First-principles data

Calculations on the Y–Nb complex (Y_Hf–Nb_Hf) in m-HfO2 (charge +1, spin 1/2, about C1 symmetry, nucleus: Hf with 7 O at 2.06 to 2.18 Å, 2.16 Å from the atom with the most spin) with r2SCAN on HSE06 geometries yield a local spin population from Voronoi analysis of -0.015 electrons.
With PBEsol on HSE06 geometries, we obtain for substitutional Au on the Si site (Au_Si) in 3C-SiC (3C polytype, charge +2, spin 1/2, about C3v symmetry, nucleus: Si with 4 C at 1.88 to 1.89 Å, 3.43 Å from the atom with the most spin, mean of 3 alike) a local spin population from Voronoi analysis of 0.000 electrons.